{"compound": "strontium bismuth oxide Sr4Bi2O", "space_group": "I4/mmm, no. 139", "method": "r²SCAN+rVV10", "bulk modulus B [GPa]": 43}
{"compound": "magnesium indium carbide MgIn2C2", "space_group": "P-3m1, no. 164", "method": "r2SCAN", "bulk modulus B [GPa]": 98}
{"compound": "TiO2(B)", "space_group": "C2/m, no. 12", "method": "HSE06", "calculated E_gap [eV]": 4.45, "expt.": "band gap 3.0 eV (TiO2 (B), n-type)"}
{"compound": "copper molybdenum selenide Cu3MoSe4", "space_group": "P-43m, no. 215", "method": "r²SCAN+rVV10", "mass per unit volume [g/cc]": 5.76, "decomposition energy (negative if stable) [meV/atom]": 77, "cohesive energy per atom [eV/atom]": 3.97, "DOS at E_F [per eV per atom]": 0.50}
{"compound": "iron nickel silicide FeNiSi", "space_group": "Pnma, no. 62", "method": "r2SCAN", "bulk modulus B [GPa]": 183}
{"compound": "magnesium cobalt hydride Mg2CoH5", "space_group": "I4mm, no. 107", "system": "(101)-oriented surface, no spin", "method": "r2SCAN", "specific surface energy [J/m2]": 0.61}
{"compound": "baghdadite (Ca3ZrSi2O9)", "system": "(10-2)-oriented surface", "method": "r2SCAN", "specific surface energy [J/m2]": 0.91}
{"compound": "ScAlTe3", "space_group": "Cmc21", "method": "AMSET (on r²SCAN's bands)", "μ_n in the cell [cm² V⁻¹ s⁻¹]": 45.0, "μ_p in the cell [cm² V⁻¹ s⁻¹]": 112.6}
{"compound": "intermetallic MnRh4", "space_group": "I4/m, no. 87", "method": "r2SCAN", "modulus of elasticity in shear [GPa]": 124, "modulus of elasticity in tension [GPa]": 315}
{"compound": "dysprosium cobalt telluride Dy6CoTe2", "space_group": "Amm2, no. 38", "method": "r2SCAN", "remark": "4f moments left out", "net spin moment [μ_B/atom]": 0.00}
{"compound": "strontium copper hafnium oxide SrCu3Hf4O12", "space_group": "Im-3, no. 204", "method": "r²SCAN+U", "calculated minimum direct band gap [eV]": 2.32}
{"compound": "manganese aluminum silicide Mn2AlSi", "space_group": "I4/mmm, no. 139", "system": "(312)-oriented surface", "method": "r2SCAN", "E_vac − E_F [eV]": 4.39}
{"compound": "Pt2Bi3Sb", "space_group": "P21", "method": "optB86b-vdW", "formation energy [eV/atom]": -0.27}
{"compound": "xenotime YPO4", "space_group": "I41/amd", "method": "diffusion Monte Carlo on cohesion (with LDA's fixed nodes)", "DMC cohesive energy [eV/atom]": 6.54}
{"compound": "barium zinc oxide BaZn2O3", "space_group": "Cmc21, no. 36", "method": "r2SCAN", "formation energy [eV/atom]": -2.05}
{"compound": "gadolinium mercury oxide Gd2HgO4", "space_group": "P-3m1, no. 164", "method": "HSE06", "calculated minimum direct band gap [eV]": 3.97, "mass per unit volume [g/cc]": 8.28, "decomposition energy (negative if stable) [meV/atom]": -40}